{"compound": "a-HfO2 with a surface OH coverage of 6.7 per nm²", "system": "reaction [C8H17S]* + Hf(NMe2)4 → NMe2* + [C8H17S]Hf(NMe2)3 (Hf(NMe2)4 = tetrakis(dimethylamido)hafnium) at a full inhibitor layer of 1-octanethiol (bound by OctSH + OH* → C8H17S* + H2O; 4.2 per nm²), less one molecule per cell,, 1.19 nm² cell, gas at 10 Pa", "method": "transition-state theory on rev-vdW-DF2//r2SCAN+rVV10", "remark": "not checked against measurements; from a constrained structure, not a true saddle; one patch of a glass that a learned potential made; the products lie above the transition state; with estimated vibrations", "Arrhenius activation energy of the reaction from the adsorbed state (250 °C) [eV]": 1.01, "log10 of the rate constant of the reaction from the adsorbed state in s⁻¹ (250 °C)": -2.2, "log10 of the reverse rate constant in s⁻¹ (250 °C)": 12.9, "log10 of the reaction probability per collision (250 °C)": -15.6}
{"compound": "amorphous SiO2 with 4.1 OH per nm²", "system": "reaction [C4H12NSi]* + Mo(MeCp)(CO)2(NO) → [C4H12NSi]Mo(MeCp)(CO)(NO)* + CO (Mo(MeCp)(CO)2(NO) = dicarbonyl(methylcyclopentadienyl)(nitrosyl)molybdenum) at a full inhibitor layer of bis(dimethylamino)dimethylsilane (bound by SiMe2(NMe2)2 + H* → SiC4H12N* + C2H7N; 2.1 per nm²), 1.45 nm² cell", "method": "rev-vdW-DF2//r2SCAN+rVV10", "remark": "not checked against measurements; an unconfirmed saddle; one patch of a glass that a learned potential made; the slab has a lower form", "transition-state energy (relative to the separated reactants) [eV]": 1.14, "activation barrier (from the adsorbed state) [eV]": 1.86}
{"compound": "clean Cu(111) surface", "system": "tetraisopropoxohafnium adsorbed on a full inhibitor layer of acetic acid (bound by AcOH → C2H3O2* + ½ H2; 6.7 per nm²), less one molecule per cell,, 1.48 nm² cell", "method": "rev-vdW-DF2//r2SCAN+rVV10", "remark": "not checked against measurements", "molecular adsorption energy (negative if bound) [eV]": -0.72}
{"compound": "W(110) with a (2×1) array of threefold-coordinated O adatoms at a coverage of 0.5 ML", "system": "reaction C3H9Si* → CH3* + C2H6Si* at a full inhibitor layer of (dimethylamino)trimethylsilane (bound by SiMe3(NMe2) → SiC3H9* + C2H6N*; 1.2 per nm²), 1.70 nm² cell", "method": "RPBE//r2SCAN+rVV10", "remark": "r2SCAN+rVV10 missed its lab check on layers' densities and losses", "activation barrier [eV]": 1.86}
{"compound": "bare TiN(100)", "system": "Mo(CO)6 adsorbed on a full inhibitor layer of hexanethiol (bound by HexSH → C6H13S* + ½ H2; 5.6 per nm²), 1.78 nm² cell", "method": "rev-vdW-DF2//r2SCAN+rVV10", "remark": "not checked against measurements; its electronic state is in doubt", "molecular adsorption energy (negative if bound) [eV]": -0.25}
{"compound": "bare Ru(0001)", "system": "reaction Ru(EtCp)2 → C14H17Ru* + H* (by C-H scission; Ru(EtCp)2 = bis(ethylcyclopentadienyl)ruthenium) at a full inhibitor layer of 1-hexene (bound by BuCHCH2 → C6H11* + ½ H2; 4.4 per nm²), 1.57 nm² cell, gas at 10 Pa", "method": "transition-state theory on optB88-vdW//r2SCAN+rVV10", "remark": "not checked against measurements; with estimated vibrations", "Arrhenius activation energy of the reaction from the adsorbed state (250 °C) [eV]": 1.93, "log10 of the rate constant of the reaction from the adsorbed state in s⁻¹ (250 °C)": -5.7, "log10 of the reverse rate constant in s⁻¹ (250 °C)": 8.0, "log10 of the reaction probability per collision (250 °C)": -16.0}